U2OsAl3 (P63/mmc): theory against experiment

Density: calculated: DFT-r2SCAN 10.97 g/cm³; DFT-PBEsol 11.78 g/cm³ | measured: 11.65 g/cm³ (MgZn2 type (C14), X-ray density)
Lattice constant c: calculated: DFT-PBEsol 8.868 Å | measured: 8.482 Å (MgZn2 type)
Lattice constant a: calculated: DFT-PBEsol 5.238 Å | measured: 5.38 Å (MgZn2 type)